orthorhombic SiTaTi (space group Fddd), (100) surface
functional: r²SCAN
γ<sub>surf</sub>: 2.58 J m-2

monoclinic C<sub>5</sub>Y<sub>8</sub> (space group C2/m), (20-1) surface
functional: r²SCAN
r²SCAN adsorption energy E<sub>ads</sub> of molecularly adsorbed NH<sub>3</sub>: -0.94 eV

orthorhombic LaPd<sub>3</sub>Pt<sub>2</sub> (space group Cmmm), (221) surface
functional: r²SCAN
γ<sub>surf</sub>: 1.53 J m-2

Nb6GeSb (space group Pm-3), (110) surface
functional: r²SCAN
γ<sub>surf</sub>: 2.02 J m-2

Al35ZrN36 (space group P3m1)
functional: r²SCAN
bulk modulus K: 207 GPa

orthorhombic AsInMg<sub>2</sub>N<sub>4</sub> (space group Pmn2<sub>1</sub>)
functional: r²SCAN
formation enthalpy: -0.53 eV per atom

hexagonal Fe<sub>3</sub>GaSi<sub>2</sub> (space group P6/mmm)
functional: r²SCAN
atomic volume: 13.5 A^3/atom

cubic InMg<sub>3</sub>N (space group Pm-3m)
functional: r2SCAN+rVV10
atomic volume: 16.4 A^3/atom

trigonal NTaTi (space group P3m1), species: O2
functional: r²SCAN
energy liberated on incorporation of O<sub>2</sub>: 9.56 eV per molecule
O<sub>2</sub> mass uptake (step 1): 2.6 %

triclinic Nb<sub>3</sub>S<sub>5</sub> (space group P1)
functional: r2SCAN+rVV10
G: 66 GPa
elastic modulus (E): 161 GPa

Ce3Rh4 (space group R-3), (14-50) surface
functional: r²SCAN
vacuum work function: 3.40 eV

cubic MgNb<sub>3</sub>Ru<sub>4</sub> (space group Im-3m)
functional: r²SCAN
computed band gap: 0.00 eV

thortveitite-type scandium disilicate, face: (0 1 0)
functional: r²SCAN
{010} Wulff area fraction: 4 %

monoclinic Ag<sub>2</sub>Au<sub>2</sub>Zn (space group C2/m)
functional: r²SCAN
magnetic moment per atom: 0.00 μB per atom

CsCuTeS3 (space group P213)
functional: r2SCAN+rVV10
formation enthalpy: -0.56 eV per atom

orthorhombic CsGdMgTe<sub>3</sub> (space group Cmcm)
functional: r²SCAN
largest atomic magnetic moment: 7.03 μ_B
J<sub>s</sub>: 0.00 T
lowest energy among non-FM spin configurations, referenced to FM: -2 meV per magnetic atom

monoclinic Bi<sub>2</sub>FInO<sub>4</sub> (space group P2/m)
functional: HSE
computed minimum direct band gap: 2.82 eV

orthorhombic Ba<sub>2</sub>O<sub>7</sub>Ta<sub>2</sub> (space group Imma)
functional: r²SCAN
atomic volume: 14.8 A^3/atom

orthorhombic Al<sub>2</sub>Bi<sub>2</sub>Fe<sub>2</sub>O<sub>9</sub> (space group Pbam)
functional: r²SCAN
magnetic moment per atom: 0.00 μB per atom

tetragonal Ir<sub>2</sub>Si<sub>2</sub>Th (space group P4/nmm)
functional: RPBE
remark: −4.36 eV on another face
RPBE adsorption energy of O relative to that of OOH: -3.49 eV

tetragonal AlCu<sub>2</sub>InTe<sub>4</sub> (space group I-4), neutral Cu-site vacancy (V<sub>Cu</sub>)
functional: r2SCAN+rVV10
change in total supercell magnetisation on introducing a vacancy: 0.00 μ_B

Zn2Sn2SbP3 (space group C2)
functional: r²SCAN
bulk modulus K: 65 GPa

cubic Co<sub>7</sub>Pd<sub>24</sub>Rh (space group Pm-3m)
functional: r²SCAN
magnetic moment per atom: 0.77 μB per atom

rhombohedral SSb<sub>3</sub>Sc<sub>4</sub> (space group R-3m), (01-15) surface
functional: r2SCAN+rVV10
vacuum work function: 4.00 eV